Calculated properties

Formula, System, Theory, Remark, Result
clean W(110) surface, "reaction HfCp(NMe2)3 → C11H22HfN3* + H* (by C-H scission; HfCp(NMe2)3 = (cyclopentadienyl)tris(dimethylamido)hafnium) at a full inhibitor layer of butanal (bound by butanal → C4H7O* + ½ H2; 4.0 per nm²), less one molecule per cell,, cell footprint 1.48 nm², gas pressure set to 10 Pa", transition-state theory on rev-vdW-DF2//r2SCAN+rVV10, not checked against measurements; other bonds change too; with estimated vibrations, log10 of the rate constant of the reverse reaction in s⁻¹ at 250 °C -1.0
the aqueous cleavage of the Ga-O bond of Ga(OH)2(H2O)-OGa(OH)2(H2O) (a cluster model of Ga2O3) by HF2⁻, "3 further explicit waters, etchant at 1 mol/L, a path on which the metal first binds the new group", PBE0-D3(BJ)/SMD//B3LYP-D4, "this method missed its lab check; includes the metal's uptake of water; the metal may hold too few waters; forms with a further bridge, which can be much lower, were left out", "free energy of the pre-reaction complex with respect to the isolated reactants at 25 °C 1.1 kJ/mol; ΔG(INT1) at 25 °C relative to separated reactants (scissile bond intact, incoming non-water ligand coordinated to the metal) -14.5 kJ/mol; ΔG(IM2) relative to isolated reactants (bond unbroken, new metal-bound group other than H₂O, T = 25 °C) -29.6 kJ/mol; ΔG of the product complex vs. separated reactants (25 °C) -19.4 kJ/mol"